{"formula": "amorphous HfO2 with 6.7×10¹⁴ OH/cm²", "case": "HfCl4 adsorbed on a full inhibitor layer of butylamine (bound by BuNH2 + OH* → C4H10N* + H2O; 4.2 per nm²), at a gas pressure of 10 Pa, in a 1.19 nm² simulation cell", "xc": "transition-state theory on HSE06-D3(BJ)//r2SCAN+rVV10", "remark": "not checked against measurements; it binds more strongly between the inhibitors; one patch of a glass that a learned potential made; rates may be too high at low temperature; with estimated vibrations", "log10 of the equilibrium fractional coverage by the intact molecule, ignoring reactions (250 °C)": -5.3}
{"formula": "bare TiN(100)", "case": "reaction [C4H10O3P]* + Mo(CO)6 → [C4H10O3P]Mo(CO)5* + CO at a full inhibitor layer of butylphosphonic acid (bound by BuPO3H2 → PC4H10O3* + ½ H2; 5.6 per nm²), 1.78 nm² cell, gas at 10 Pa", "xc": "transition-state theory on rev-vdW-DF2//r2SCAN+rVV10", "remark": "not checked against measurements; from a constrained structure, not a true saddle; with estimated vibrations", "Arrhenius activation energy of the reaction from the adsorbed state (250 °C) [eV]": 7.57, "log10 of the rate constant of the reaction from the adsorbed state in s⁻¹ (250 °C)": -62.3, "log10 of the reaction probability per collision (250 °C)": -77.5}